First-principles data

At the HSE06 level, interstitial O in amorphous InGaZnO4 of low density (5.53 g/cm³) (at a site where it rests at charge 0 as a peroxide ion, with O bonded to Zn at 1.96 Å, In at 2.13 Å, and O bonded to In at 2.18 Å, In at 2.24 Å, In at 2.33 Å) (remark: a learned potential made the glass; not checked against measurements, and a related check on crystals missed; the RPA puts such levels lower in energy; one site in one model; includes a lasting rearrangement of the glass) shows a transition level below conduction band (0/-2) of 0.71 eV.
According to HISS, the fluorine-on-oxygen substitutional defect in amorphous indium-gallium-zinc oxide (In:Ga:Zn molar ratio of 2:1:3) (O site with Ga–O = 1.87 Å and Zn–O = 1.97, 2.02, 2.20 Å before defect formation) (remark: a learned potential made the glass; not checked against measurements; one site in one model; includes a lasting rearrangement of the glass) has a transition level below conduction band (+1/-1) of -0.49 eV.
At the DD-PBE0 level, N on O's site in amorphous In-Ga oxide (In:Ga = 1:2) (at an O site originally bonded to Ga at 1.84 Å, Ga at 1.88 Å, In at 2.17 Å) (remark: a learned potential made the glass; not checked against measurements, and a related check on crystals missed; a single hole may be bound too weakly; one site in one model; includes a lasting rearrangement of the glass) shows a transition level below conduction band (+1/0) of 1.22 eV and a transition level above valence band (+1/0) of 2.58 eV.
According to HISS, the N_O defect in a-Ga-Zn-O (Ga/Zn = 1/1) (O site originally coordinated by two Ga at 1.84 and 1.86 Å and one Zn at 1.94 Å) (remark: a learned potential made the glass; not checked against measurements, and a related check on crystals missed; a single hole may be bound too weakly; one site in one model) has a transition level below conduction band (+1/0) of 2.09 eV, a transition level below conduction band (0/-1) of 1.10 eV, a transition level above valence band (+1/0) of 1.37 eV and a transition level above valence band (0/-1) of 2.36 eV.
At the HISS level, the fluorine-on-oxygen substitutional defect in amorphous indium-gallium-zinc oxide (In:Ga:Zn molar ratio of 2:1:2) (on O site, pre-defect bond distances to Zn/In/In = 1.98/2.08/2.09 Å) (remark: a learned potential made the glass; not checked against measurements; one site in one model) shows a transition level below conduction band (+1/-1) of -0.70 eV.
According to DD-PBE0, interstitial oxygen in amorphous indium gallium zinc oxide (In:Ga:Zn = 4:1:1) (site-averaged) (remark: a learned potential made the glass; not checked against measurements, and a related check on crystals missed) has a transition level below conduction band (0/-2) of 1.04 eV and a transition level above valence band (0/-2) of 1.95 eV.
At the HISS level, O_i defect in amorphous In-Ga oxide, cation ratio In:Ga = 3:1 (site where the 0 charge state forms a peroxide anion, each O coordinated to two In, at 2.09 and 2.23 Å for one O and 2.20 and 2.22 Å for the other) (remark: a learned potential made the glass; not checked against measurements, and a related check on crystals missed; one site in one model) shows a transition level below conduction band (0/-2) of 0.94 eV and a transition level above valence band (0/-2) of 2.20 eV.
At the HISS level, interstitial hydrogen in amorphous indium gallium zinc oxide (In:Ga:Zn = 3:2:1) (realization no. 6 of the 174-atom cell) (remark: a learned potential made the glass; not checked against measurements) shows a transition level below conduction band (+1/-1, between each charge's most stable site, counting only the hydride at -1) of -0.66 eV and a transition level below conduction band (+1/-1, between each charge's most stable site) of -0.51 eV.
At the HISS level, a molecule of O$_{2}$ occupying an interstice in an amorphous oxide of Ga and Zn in the atomic ratio 2:1 (in the configuration beside a void that for defect charge 0 is triplet-state O$_{2}$, one oxygen atom having a 2.44 Å bond to zinc and the other no bond to a metal) (remark: a learned potential made the glass; not checked against measurements, and a related check on crystals missed; one site in one model) shows a transition level below conduction band (0/-2) of 1.22 eV, a transition level below conduction band (0/-1) of 1.30 eV and a transition level below conduction band (-1/-2) of 1.14 eV.
At the DD-PBE0 level, an O$_{2}$ molecule at an interstitial site in amorphous InGaZnO with an In:Ga:Zn ratio of 1:1:2 (mean of void-adjacent sites) (remark: a learned potential made the glass; not checked against measurements, and a related check on crystals missed) shows a transition level below conduction band (0/-2) of 0.97 eV, a transition level below conduction band (0/-1) of 1.00 eV and a transition level below conduction band (-1/-2) of 0.94 eV.
At the HSE06 level, Ge on B's site beside an adatom of H in free-standing monolayer h-BN (remark: the conduction band edge is a weakly bound state; such values missed their lab check) shows a transition level below conduction band (+1/0) of 6.16 eV and a transition level below conduction band (0/-1) of -0.10 eV.
At the HSE06 (relaxed in HSE06) level, the chlorine-on-oxygen substitutional defect in amorphous indium-gallium-zinc oxide (In:Ga:Zn molar ratio of 1:2:1) (O site with d(O–Ga) = 1.85 Å, d(O–Zn) = 1.94 Å, d(O–In) = 2.27 Å in the defect-free cell) (remark: a learned potential made the glass; not checked against measurements; one site in one model) shows a transition level below conduction band (+1/-1) of -0.66 eV.
According to r2SCAN, interstitial oxygen in amorphous indium gallium zinc oxide (In:Ga:Zn = 2:3:1) (at a site where it rests at charge 0 as a peroxide ion, with O bonded to Ga at 1.93 Å, In at 2.18 Å, In at 2.41 Å, and O bonded to Ga at 2.04 Å, Ga at 2.25 Å) (remark: a learned potential made the glass; not checked against measurements, and a related check on crystals missed; a single hole may be bound too weakly; one site in one model) has a transition level below conduction band (0/-1) of 0.97 eV, a transition level below conduction band (-1/-2) of 1.16 eV, a transition level above valence band (0/-1) of 0.63 eV and a transition level above valence band (-1/-2) of 0.44 eV.
According to HSE06, O_i defect in amorphous In-Zn oxide, cation ratio In:Zn = 1:3 (at a site where it rests at charge 0 as a peroxide ion, with O bonded to Zn at 1.94 Å, Zn at 2.08 Å, Zn at 2.15 Å, and O bonded to Zn at 1.99 Å, Zn at 2.14 Å, Zn at 2.29 Å) (remark: a learned potential made the glass; not checked against measurements, and a related check on crystals missed; the RPA puts such levels lower in energy; one site in one model; includes a lasting rearrangement of the glass) has a transition level below conduction band (0/-2) of 0.52 eV.
At the r2SCAN level, the N_O defect in a-In-Zn-O (In/Zn = 5/1) (O site originally coordinated by two Zn at 1.86 and 1.98 Å and one In at 2.04 Å) (remark: a learned potential made the glass; not checked against measurements, and a related check on crystals missed; a single hole may be bound too weakly; one site in one model) shows a transition level below conduction band (+1/0) of 0.38 eV and a transition level above valence band (+1/0) of 0.51 eV.
At the HSE06 (relaxed in HSE06) level, H_i defect in amorphous In-Zn oxide, cation ratio In:Zn = 2:1 (sample-averaged) (remark: a learned potential made the glass; not checked against measurements; the RPA puts such levels lower in energy; some of its traps are shallow in r2SCAN, and may ionise in a larger cell) shows a transition level below conduction band (+1/-1, between each charge's most stable site) of -0.82 eV.